Simulation summary

| crystal | space group | system | theory | remark | d(Ni–Ni) (most elongated Ni–Ni bond, tensile strain ε = 37.5%) [Å] |
|---|---|---|---|---|---|
| NiAl | Pm3̄m, no. 221 | uniaxial tension along [100] superimposed on a constant hydrostatic pressure of 8 GPa, other stress components relaxed, stress and strain relative to the hydrostatic state | r2SCAN | past the first instability in r2SCAN | 3.880 |